Simulation summary

Crystal & Space group & Functional & Lowest optical phonon at the zone centre (negative if imaginary) [cm⁻¹] \\
\hline
BiGaCl6 & R-3 & PBEsol & 64.92 \\
Ir2HfY & P4/mmm, tetragonal & MACE-MPA-0 (machine-learned potential) & 73.59 \\